DFT results

Formula  Space group  Case  Method  Theoretical energy band gap [eV]
GeSi2  I-4m2  -1% biaxial strain in the (001) plane  PBEsol  0.33
RbBaCO3F  P-6m2  -  r2SCAN+D3(BJ)  4.61